Task: estimate the transition-state theory on RPBE//r²SCAN+rVV10 result for the reaction O-Mn(C5H5)* + H2O + H2O → O-Mn(OH)* + CpH + H2O (co-reactant's ligand exchange; following O-H* + MnCp2 → O-Mn(C5H5)* + CpH; the grafted Mn is bonded to one O and one OH of the surface) on hydroxylated α-cristobalite SiO2(101) with 4.9 single silanols per nm² (1.63 nm² surface cell) (remark: r2SCAN+rVV10 missed its lab check on barriers; a higher saddle may lie on the way; a second program differs on some of this step's energies; the reference surface isn't in its lowest form; the reference surface relaxed to a lower form).
Answer: log10 k_ads→TS (k in s⁻¹) at 100 °C 2.6, log10 k_ads→TS (k in s⁻¹) at 200 °C 4.7, log10 k_ads→TS (k in s⁻¹) at 300 °C 6.1 and log10 k_ads→TS (k in s⁻¹) at 400 °C 7.0